r²SCAN predicts that CoMnNbTi (P4mm) has a volume of 13.8 Å³ per atom.
r²SCAN predicts that RuPdCa$_{2}$O$_{6}$ (C2/m) has an elastic constant (C44) of 51.6 GPa, an elastic constant (C55) of 76.7 GPa, an elastic constant (C66) of 30.9 GPa, an elastic constant (C15) of 6.4 GPa, an elastic constant (C25) of -16.6 GPa and an elastic constant (C35) of -18.8 GPa.
r2SCAN with spin–orbit coupling gives Ag$_{3}$TlS$_{2}$ (Pbcn) a valence spin splitting of 0.00 meV, a valence spin splitting coefficient α of 0.00 eV Å, a conduction spin splitting of 0.00 meV and a conduction spin splitting coefficient α of 0.00 eV Å.
r²SCAN predicts that LaRh5 (Imma) has an absorption of a small sphere in water (400 to 700 nm) of 12 μm²/μm³ and an absorption of a small sphere in water (700 to 1350 nm) of 3.2 μm²/μm³.